| Formula | Space group | System | Method | Remark | Result |
|---|---|---|---|---|---|
| I1 S8 Se18 | No. 1 | distant dopant pair | PET-OMat-S+D3(BJ) (machine-learned potential) | - | interaction energy of the pair (negative for attraction) -0.001 eV |
| Mn1 Pd6 V2 | No. 12 | - | TM | doubtful | computed band gap 0.0 eV |